vacuum-separated HfO2 (001) slab containing 6 cation planes and constructed from the antipolar orthorhombic structure (space group Pbca), (hkl) on the 10.0 × 5.2 × 5.0 Å cell, no adsorbates, 1 Ti replacing Hf per 52 Å² in-plane cell, dopants in the first subsurface cation plane by PBEsol on r2SCAN+rVV10 geometries (remark: not checked against measurements) → solution energy (taking up rutile TiO2 and giving off monoclinic HfO2) 0.254 eV per Ti, change on doping in the vacuum-level step (face near the dopants minus far face) -0.19 eV
Pca2_1 ZrO2 (111) slab in vacuum (6 cation layers), polar axis c, with 1 × (OH⁻ added on the positive face and H⁺ added on the negative face), doped with 1 Ti for Zr per 46 Å² cell, dopants in the outermost cation layer at the polarization's positive face by LDA on r2SCAN+rVV10 geometries (remark: not checked against measurements) → solution energy (taking up rutile TiO2 and giving off monoclinic ZrO2) 0.093 eV per Ti